Simulation summary

tetragonal ZnCoLa2NaB (#129) by r²SCAN+rVV10 => density 5.16 g/cm³, energy above competing phases 40 meV/atom, cohesive energy 4.02 eV/atom, states at Fermi level 0.69 per eV per atom
orthorhombic TiBaN2 (#61) by HSE06 => computed least direct gap 2.58 eV, computed band gap with spin-orbit coupling 2.58 eV
tetragonal Pt26La9B10 (#107) by r²SCAN => energy of formation -0.93 eV/atom
Mg4Al6O12Te (I-43m) by r²SCAN => shear modulus 42 GPa, Young's modulus 110 GPa